First-principles data

ilmenite-type BiNaO<sub>3</sub>, gap: HSE06, wavelength: 589, thickness: 500 by r2SCAN with independent particles and HSE06's gap => IPA optical dielectric constant 4.05
LiBiMgCl6 (space group R3), gap: HSE06, wavelength: 589, thickness: 500 by r2SCAN+rVV10 with independent particles and HSE06's gap => IPA optical dielectric constant 3.71